Calculated properties

Q: What does r2SCAN+rVV10 on r2SCAN geometries give for cleavage fracture on (0001) planes in hafnium diboride in P6/mmm (structure type: AlB₂, bulk layer spacing at the cut: 1.74 Å, terminations of the two faces: B/Hf) (remark: not checked against measurements; r2SCAN probably overstates the clean faces' magnetism)?
A: The relaxed work of separation (both faces together, in the 1×1 cell) is 8.85 J/m², the rigid work of separation (both faces together, unrelaxed) is 9.06 J/m² and the peak traction (in rigid separation, estimated at r2SCAN's peak opening) is 53.4 GPa.

Task: estimate the ωB97M-V/SMD//B3LYP-D4 result for the breaking of the germanium–germanium bond in GeH₂(OH)-GeH₃ (a molecular model of germanium) by the HF₂⁻ anion with the NH₄⁺ cation in water (reactants plus 3 explicit H2O, preformed etchant complex conc. 1 M, direct non-adduct route) (remark: this method missed its lab check).
Answer: Gibbs energy of the reactant complex relative to the separated reactants (25 °C) 25.6 kJ/mol, Gibbs energy of the first transition state relative to the separated reactants (Ge-F forms, Ge-Ge breaks and 2 H transfers, 25 °C) 131.3 kJ/mol, Gibbs energy of the intermediate relative to the separated reactants (with the bond broken and a new group on the center, 25 °C) 121.3 kJ/mol, Gibbs energy of the second transition state relative to the separated reactants (H transfer, 25 °C) 123.7 kJ/mol and Gibbs energy of the product complex relative to the separated reactants (25 °C) -4.2 kJ/mol

Q: What does r2SCAN give for a Zn atom (bonded to 4 O; 3.12 Å from the defect) at interstitial H (charge +1; as a hydroxyl; nearest metals Ga at 2.4 Å, Zn at 2.5 Å, In at 2.6 Å, In at 3.1 Å and Zn at 3.1 Å) in amorphous InGaZnO4 (cooled at 3 K/ps) (remark: not checked against measurements; a learned potential made the glass; without the cell's charged background, about 0.2 eV higher per unit of positive charge; with the core hole its sign may differ)?
A: The initial-state Zn 1s binding-energy shift (relative to its element's mean in the defect-free film) is 0.14 eV and the initial-state Zn 1s binding-energy shift (relative to the same atom without the defect) is 0.06 eV.

Task: estimate the PBEsol on r2SCAN+rVV10 geometries result for a free-standing (010) slab of polar orthorhombic (Pca21) ZrO₂ with 6 cation layers (polar c direction, nothing adsorbed, each 54 Å² 2×1 cell with 1 O vacancy and 2 Al in place of Zr, Al in the top cation plane) (remark: the same calculation in r2SCAN+rVV10 missed its lab check; the doped film is only metastable with the dopants in the middle; includes a rearrangement of a face with the dopants in the middle).
Answer: segregation energy from the film's middle (negative if favorable) -0.392 eV per Al

Task: estimate the r2SCAN+rVV10 result for the reaction O-V(NMe2)3* → O-V(NMe2)(NMeCH2)* + HNMe2 (hydrogen transfer between ligands; following O-H* + V(NMe2)4 → O-V(NMe2)3* + HNMe2; the grafted V is bonded to one O of the surface) on hydroxylated α-cristobalite SiO₂(101) with 4.9 single silanols per nm² (lateral cell area of 1.63 nm²) (remark: the reference surface isn't in its lowest form).
Answer: H-N distance at the transition state (a bond that the reaction forms) 1.33 Å, V-C distance at the transition state (a bond that the reaction forms) 2.19 Å, C-H distance at the transition state (a bond that the reaction breaks) 1.44 Å, V-N distance at the transition state (a bond that the reaction breaks) 2.01 Å and lower bound on the transition state's imaginary frequency 1430 cm-1

Task: estimate the r2SCAN result for a free-standing 0.47 nm diameter [110] nanowire of Al3Ti in I4/mmm (D022 structure, 6 atoms per repeat, as Al4Ti2) (remark: partly reconstructed from the ideal cut; magnetic here, unlike the bulk, perhaps spuriously; another spin state competes).
Answer: largest atomic magnetic moment 1.35 μB, lowest atomic magnetic moment (negative if opposed to the largest) -0.02 μB and net sum of the atomic magnetic moments (per 6-atom cell) 2.74 μB

Q: What does r2SCAN give for a C-for-O substitution complexed with a Hf-for-Al substitution in α-alumina in R-3c (charge state +1) (remark: such values missed their lab check)?
A: The initial-state O 1s binding-energy shift from the perfect crystal (one atom 3.1 Å from the defect's centre) is 0.54 eV, the initial-state O 1s binding-energy shift from the perfect crystal (one atom 3.2 Å from the defect's centre) is 0.19 eV, the initial-state O 1s binding-energy shift from the perfect crystal (one atom 3.6 Å from the defect's centre) is 0.22 eV, the initial-state O 1s binding-energy shift from the perfect crystal (one atom 3.7 Å from the defect's centre, the lower in value of 2 sorts there) is 0.06 eV, the initial-state O 1s binding-energy shift from the perfect crystal (one atom 3.7 Å from the defect's centre, the higher in value of 2 sorts there) is 0.54 eV and the initial-state O 1s binding-energy shift from the perfect crystal (one atom 4.3 Å from the defect's centre) is 0.58 eV.

Task: estimate the r2SCAN result for an Al-for-La substitution complexed with a F-for-O substitution in hexagonal lanthanum oxide (charge +1, on the O site with 6 La at 2.73 Å, atom: F with 5 La at 2.56 to 2.88 Å and 6 O at 2.95 to 3.21 Å, part of the defect).
Answer: Bader charge of F (ground state) -0.85 e

Task: estimate the HISS result for interstitial O near the interface of SiO₂ with GaN of either polarity (0.8 Å into the amorphous SiO2 from interface 1, the Ga face, (0001), of GaN against SiO2, bonded to 2 Ga + 1 Si at charge +1, bonded to 1 Ga + 1 Si at charge -2) (remark: one site in one model; a metastable level in HSE06; the defect moves or rebonds away from this site; the same calculation in HSE06 missed its lab check).
Answer: transition level above valence band of GaN (0/-1) 2.75 eV and transition level above valence band of GaN (-1/-2) 2.43 eV

Q: What does a mean-field microkinetic model on optB88-vdW//rev-vdW-DF2 (worse than guessing on published processes) give for MoSi₂ thermal ALD using Mo(PF₃)₆ first, SiCl₄ second and H₂ third, on the Mo/Si-terminated tetragonal MoSi₂(110) substrate (doses: 10 Pa for 2 s then 100 Pa for 10 s then 100 Pa for 10 s, with 5 s purges) (remark: this model missed its lab check; some by-products' volatility is assumed; no growth of MoSi2; that may be false, as this functional puts deposition too far uphill)?
A: The net Mo growth per cycle (400 °C) is 0.00 atoms/nm² and the net Si growth per cycle (400 °C) is 0.00 atoms/nm².

Q: What does TASK on r2SCAN geometries give for W-doped Zn₂SnO₄ (P₄₁₂₂) with 6.25% of the Sn sites substituted (7.7×10²⁰ cm⁻³) (neutral dopants in a periodic supercell, undoped r2SCAN lattice parameters, without SOC) (remark: not checked against measurements; the band is ill-defined, so it's taken as rigid; dopant states pin the Fermi level, so the carrier count is an estimate)?
A: The Fermi level above the conduction band edge is 0.533 eV.

Task: estimate the r2SCAN+rVV10//rev-vdW-DF2 result for the Hf(NH₃)Br₄*-to-Hf(HBr)(NH₂)Br₃* step over the Hf/N-terminated HfN(100) facet (remark: the same calculation in rev-vdW-DF2 missed its lab check).
Answer: activation barrier from the adsorbed reactant 1.75 eV

Task: estimate the rev-vdW-DF2 result for the reaction CH3OH* → CH2OH* + H* on Si/Ti-terminated C54-TiSi2(131) (axes a < b < c) (remark: the barrier may be too low, as DFT didn't follow the whole path).
Answer: C-H distance in the transition state (breaking bond) 1.75 Å, magnitude of the transition state's imaginary frequency (rigid slab) 246 cm-1, net Bader charge on the adsorbate in the transition state -0.58 e and zero-point correction to the forward barrier -0.17 eV

Q: What does harmonic transition-state theory on rev-vdW-DF2 give for the reaction IrO(EtCp)* → Ir(EtCp)* + O* on Ir(100) (remark: this method missed its lab check on barriers; an adsorbate's ring lies on the surface, and has nearly left its metal)?
A: The log10 of the forward rate constant in s⁻¹ (200 °C) is 6.7, the log10 of the forward rate constant in s⁻¹ (300 °C) is 7.7 and the log10 of the forward rate constant in s⁻¹ (400 °C) is 8.4.

Task: estimate the HSE06 result for a C-for-Si substitution complexed with a N vacancy in beta-silicon nitride (N site with 3 Si ligands, mean bond length 1.73 Å, net spin moment 0 μB when the charge is +1 and 1 μB when it is 0) (remark: such energies were too low in their lab check).
Answer: vertical emission energy if radiative (electron capture at charge +1) 1.80 eV, vertical photoionization energy (electron release from charge 0) 3.83 eV, vertical emission energy if radiative (hole capture at charge 0) 1.94 eV and vertical photoionization energy (hole release from charge +1) 3.96 eV

Task: estimate the DD-PBE0 result for F on O's site in amorphous In-Ga-Zn oxide (In:Ga:Zn = 2:3:1) (Fermi level at the conduction band minimum, against ½F2 and ½O2) (remark: a learned potential made the glass; not checked against measurements).
Answer: standard deviation over sites of the formation energy (charge +1) 0.42 eV